Computed values

TS for the homogeneous vapor-phase exchange of ligands that converts Nb(CH₃)₃Cl₂ and AlH₃ into NbH(CH₃)₂Cl₂ and AlH₂(CH₃), singlet reaction channel
functional: ωB97X-D3(BJ)
interatomic distance R(Nb-C) of the cleaving bond: 2.22 Å
Mayer bond order for the Nb-C bond being cleaved: 0.87
interatomic distance R(Al-H) of the cleaving bond: 1.82 Å
Mayer bond order for the Al-H bond being cleaved: 0.24
length of the forming Nb–H bond: 1.74 Å
Nb–H Mayer bond order (forming bond): 0.69